Simulation summary

Within WC, trigonal Cd3 S2 Se4 Sn3 (No. 164) (fixed Pb₃Sn₃S₂Se₄ cell) is found to have a calculated bandgap of 0.00 eV.
Within DFT-r2SCAN, tetragonal Li2 Pd3 Zn1 (No. 123) is found to have a lowest optical-branch frequency at the BZ center (negative for an imaginary mode) of 82.00 cm⁻¹.
tetragonal Ag1 Tb1 Te2 (No. 113) was studied in r2SCANh, where its net magnetization equals 0.00 μ_B/atom.
Within DFT-r2SCAN, rhombohedral ordered Sn₀.₂₅Ge₀.₇₅ (No. 166) (under uniaxial strain of +3% in the [112̄0] direction) is found to have a lattice constant c of 40.83 Å, a density of 5.316 g/cm³, an average distance from each atom to its closest neighbor of 2.497 Å, a min. Ge–1NN distance of 2.459 Å, a longest Ge–neighbour distance in the first coordination sphere of 2.620 Å and an avg. transverse strain ε_T of -0.608 %.
Within SCAN+rVV10, AuInSn (F-43m) is found to have a cell volume per atom of 23.4 Å³/atom.
tetragonal Pt1 Ti2 (No. 139) was studied in PET-OMat-S (machine-learned potential), where its lowest optical-branch frequency at the BZ center (negative for an imaginary mode) equals 142.2 cm⁻¹.
rhombohedral Be2 Cd2 Hg1 Te5 (No. 160) was studied in PET-OMat-S+D3(BJ) (machine-learned potential), where its modulus of rigidity (Hill average) equals 15.65 GPa, its Hill-averaged Young's modulus equals 42.05 GPa, its single-crystal elastic constant C11 equals 63.71 GPa, its single-crystal elastic constant C12 equals 29.16 GPa, its single-crystal elastic constant C13 equals 32.76 GPa and its single-crystal elastic constant C33 equals 93.88 GPa.
Within DFT-HSE06, orthorhombic Al2 As2 Ga3 P3 (No. 44) is found to have a heat of formation of -0.57 eV/atom.
As measured, unstrained InP (sphalerite, F-43m) has a band gap of 1.35 eV (at Γ). indium monophosphide ([110]–[001] shear strain: +1.2%) was studied in PBE0-1/3, where its calculated bandgap equals 2.49 eV.
Within vdW-DF2, rhombohedral Cd1 Se3 Te1 Zn3 (No. 160) is found to have a calculated direct gap E_g,dir of 0.291 eV.
Within DFT-r2SCAN, hR24-WB3 (R-3m) (remark: without LO-TO splitting) is found to have a highest-frequency Γ mode without LO–TO splitting of 978 cm⁻¹.
Within DFT-r2SCAN, MgCd3STe3 (Amm2) (on the lattice of MgZn3STe3) is found to have an average distance from each atom to its closest neighbor of 2.533 Å and an average Cd-site bond length (4 nearest neighbors) of 2.619 Å.
When AlP (sphalerite, F-43m) is measured, the formation enthalpy is -166.6 kJ/mol. hexagonal aluminum monophosphide (No. 187) was studied in PET-OMat-S (machine-learned potential), where its heat of formation equals -0.13 eV/atom.
Experiment gives BeO (bromellite, P63mc) a band gap of 10.2 eV. Within DFT-HSE06, BeO (Pm-3n) is found to have a calculated bandgap of 7.04 eV.
Sm2ZnIn (P4/mmm) was studied in DFT-HSE06 (remark: doubtful: the cells may be in different spin or electronic states, so their differences needn't come from the stated change), where its mean density of states in a window of roughly ±0.2 eV centred on E_F equals 0.630 states/eV per atom, its DOS spin polarization near E_F equals -7.37 % and its largest single-site spin moment (m_max) equals 5.924 μB.
Within DFT-r2SCAN, hexagonal Br1 H1 O1 Sr1 (No. 186) (remark: without LO-TO splitting) is found to have a highest-frequency Γ mode without LO–TO splitting of 3747 cm⁻¹.